Calculated properties

| formula | space group | case | functional | remark | isotropic hyperfine coupling constant of ¹⁷⁷Hf [MHz] | dipolar ¹⁷⁷Hf hyperfine coupling constant T (A∥ = a_iso + 2T) [MHz] |
|---|---|---|---|---|---|---|
| monoclinic HfO2 | P21/c | interstitial H next to interstitial H, charge -1, spin 1/2, about Ci symmetry, nucleus: Hf with 7 O at 2.04 to 2.25 Å, 4.39 Å from the atom with the most spin, mean of 2 alike | r2SCAN on HSE06 geometries | hardly checked against measurements for such a metal; this charge is never the stable one; the orbital term is left out, and may be large; the isotropic part lacks core polarization | 16.6 | 0.38 |